Simulation summary

ZrSiC2 (R3m), Ga substituting for Si, 1 in 7 by r2SCAN+SOC -> computed largest eigenvalue gap in the neighborhood of the Fermi level 1.397 eV, computed energy of the lowest unoccupied state relative to the highest occupied state 0.000 eV
ordered In0.25Ga0.25Al0.5Sb (Cm) by r2SCAN+D3(BJ) -> computed largest eigenvalue gap in the neighborhood of the Fermi level 0.778 eV, computed energy of the lowest unoccupied state relative to the highest occupied state 0.778 eV
SiC2N4 (Pn-3m), point defect Al_{C}, 1 in every 8 substituted by RPBE -> computed largest eigenvalue gap in the neighborhood of the Fermi level 2.902 eV, computed energy of the lowest unoccupied state relative to the highest occupied state 0.000 eV
CdZn5O6 (P3m1) by HSE06 -> computed largest eigenvalue gap in the neighborhood of the Fermi level 1.677 eV, computed energy of the lowest unoccupied state relative to the highest occupied state 1.677 eV
ordered Ge0.5Si0.5O2 (P21/c), point defect Bi_{Ge}, 1 in every 8 substituted by PBEsol -> computed largest eigenvalue gap in the neighborhood of the Fermi level 1.242 eV, computed energy of the lowest unoccupied state relative to the highest occupied state 0.000 eV
K3TaSb2O9 (P-3m1), point defect V_{Sb}^{0}, simulation box of 30 atoms by PBEsol -> computed largest eigenvalue gap in the neighborhood of the Fermi level 1.983 eV, computed energy of the lowest unoccupied state relative to the highest occupied state 0.000 eV
Ba2SnTiO6 (Fm-3m), In substituting for Sn, 1 in 4 by PBE -> computed largest eigenvalue gap in the neighborhood of the Fermi level 2.703 eV, computed energy of the lowest unoccupied state relative to the highest occupied state 0.000 eV
Mg2C2O3S3 (C2) by PBE0@PBE -> computed largest eigenvalue gap in the neighborhood of the Fermi level 4.673 eV, computed energy of the lowest unoccupied state relative to the highest occupied state 4.673 eV